DFT results

Task: estimate the vdW-DF3-opt2 result for NaHgPbSb (F$\bar{4}$3m) (remark: without LO-TO splitting).
Answer: highest zone-center phonon frequency 129 cm⁻¹

Q: What does r²SCAN give for Ta$_{3}$NbRu$_{2}$ (C2/m)?
A: The volume is 16 Å³ per atom.

Task: estimate the TASK result for Al5P2AsSb2 (Imm2) (at 6 GPa).
Answer: hole mass (harmonic mean over directions) 0.301 m_e

Q: What does r²SCAN give for Na$_{2}$LuScTe$_{4}$ (P2/m)?
A: The shear modulus (Hill average) is 22.38 GPa, the Young's modulus (Hill average) is 55.25 GPa, the Poisson's ratio (Hill average) is 0.234, the longitudinal speed of sound in a polycrystal is 3.455 km/s and the transverse speed of sound in a polycrystal is 2.035 km/s.

Q: What does HSE06 give for Ca$_{2}$NiO$_{3}$F (P4/nmm)?
A: The shear modulus (Hill average) is 56.90 GPa, the Young's modulus (Hill average) is 149.1 GPa, the elastic constant C11 is 234.1 GPa, the elastic constant C12 is 99.19 GPa, the elastic constant C13 is 76.39 GPa and the elastic constant C33 is 210.2 GPa.

Q: What does LDA give for RbTaCl6 (R-3m) (remark: doubtful: the result may owe much to the strain of another method's geometry)?
A: The mean electron effective mass is 1.99 electron masses.

Task: estimate the HSE06 result for Sc3HfZn4 (P4/mmm).
Answer: volume 19 Å³ per atom

Task: estimate the rVV10 result for C12H12O4 (C2/m) (at 1.5 GPa).
Answer: lowest optical phonon at the zone centre (negative if imaginary) 36.26 cm⁻¹

Q: What does PBEsol give for Pd$_{5}$Ag (P4/mmm)?
A: The density of states within about 0.2 eV of the Fermi level is 1.707 states/eV per atom.

Q: What does SevenNet-l3i5 (machine-learned potential) give for Sr$_{2}$Y$_{4}$Au$_{4}$ZnAgIn$_{6}$ (Imm2)?
A: The formation energy is -0.6 eV per atom.

Q: What does TM give for NbW$_{6}$Al (P4/mmm) (ε$_{biax}$ = +2.4% in the (001) plane, all other strains zero)?
A: The calculated band gap is 0.0 eV.

Task: estimate the HSE06 result for Zr3PtS6Se2 (C2/m).
Answer: calculated band gap 1.2 eV